Cs5H3F2 (C2/m), +2.4% biaxial strain in the (001) plane by PBEsol (remark: without LO-TO splitting) => ω_max(Γ) 631 cm⁻¹
La2Au3Si (Pmm2) by rMS-RPBEl => N(E) within ~0.2 eV of E_F 0.626 states/eV per atom
ordered In0.4Ga0.2Al0.4N (I-4m2) by OFR2 => electron effective mass 0.14 m0
RbCu3SSe (P3m1) by LDA => hole eff. mass (directional harmonic avg.) 0.509 m0